formula & space group & system & functional & DOS within ~0.2 eV of E$_{F}$ [states/eV per atom] \\
\hline
PbCa & P4/mmm, No. 123 & (110)-oriented surface, 5.0 Å thick & r²SCAN+SOC & 0.428 \\
AlRhCa$_{2}$ & R3m, No. 160 & - & DFT-r2SCAN & 0.634 \\